Calculated properties

hexagonal zinc oxide [#186], B4 structure, uniaxial strain ε_zz with z ⊥ (10-10), ε_xx = ε_yy = 0
functional: r²SCAN
bond distance r_Zn–O (bond with the largest elongation, ε_tensile = 0%): 1.973 Å
bond distance r_Zn–O (bond with the largest elongation, ε_tensile = 1.2%): 1.981 Å
bond distance r_Zn–O (bond with the largest elongation, ε_tensile = 3%): 1.995 Å
bond distance r_Zn–O (bond with the largest elongation, ε_tensile = 6%): 2.021 Å
bond distance r_Zn–O (bond with the largest elongation, ε_tensile = 9%): 2.056 Å
bond distance r_Zn–O (bond with the largest elongation, ε_tensile = 12%): 2.100 Å